Within r2SCAN on HSE06 geometries, a Ga atom occupying a Zr lattice site neighboring an O vacancy defect in monoclinic ZrO₂ [P2₁/c] (charge -2, spin 1/2, on the O site with 3 Zr at a mean 2.09 Å, about C1 symmetry, nucleus: Zr with 7 O at 2.04 to 2.27 Å, 3.46 Å from the atom with the most spin) (remark: hardly checked against measurements for such a metal; the orbital term is left out, and may be large; the isotropic part lacks core polarization; in a test radical the isotropic part was over 25% off the all-electron value) is found to have an axial ⁹¹Zr hyperfine coupling b (A∥ = a + 2b) of 0.79 MHz.